Crystal  Case  Method  Remark  Lowest principal static dielectric constant  Second-largest principal static dielectric constant  Static dielectric constant εs (largest principal component)
perovskite SrHfO3 with 2 Al for Hf and 1 O vacancy in 8 formula units  lowest arrangement found, stress-free, space group Amm2, pseudocubic axes a ≤ b ≤ c, single domain at 0 K and fixed strain  DFT (LDA)  the same calculation in r2SCAN+rVV10 missed its lab check  20.1  28.7  29.7